First-principles data

1. Ti2CN [I41/amd, tetragonal], vacancy-mediated Si diffusion, ordered-alloy cell, substitutional defect at Ti as a complex with a Ti monovacancy: optB86b-vdW on r²SCAN geometries (remark: the same calculation in r2SCAN missed its lab check; diffusion in real samples may be far faster) Q with thermal equilibrium vacancies (relative to bulk Ti) 9.54 eV
2. TiAlN2 [I41/amd], Mn migration by the vacancy mechanism, an ordered alloy, on N's site, paired with a vacancy of N: PBEsol on r²SCAN geometries (remark: the same calculation in r2SCAN missed its lab check; a lower path may be missing; diffusion in real samples may be far faster) activation energy of diffusion with equilibrium vacancies, referenced to N2 6.17 eV
3. Rh [Fm-3m, cubic], vacancy-mediated W diffusion, substituting for Rh, as a complex with a vacant Rh site: PBEsol on r²SCAN geometries (remark: the same calculation in r2SCAN missed its lab check on differences between solutes) activation energy of diffusion with equilibrium vacancies 4.50 eV, activation energy of diffusion at a fixed vacancy concentration 2.33 eV
4. RuAl [Pm-3m], Pt migration by the vacancy mechanism, on Ru's site, paired with a vacancy of Ru, rich limits set by the pure elements or spontaneous vacancies, ignoring other compounds: r2SCAN meta-GGA (remark: this method missed its lab check; diffusion in real samples may be far faster) E_a for diffusion, equilibrium c_v, Ru-rich 3.97 eV, E_a for diffusion, equilibrium c_v, Al-rich 2.54 eV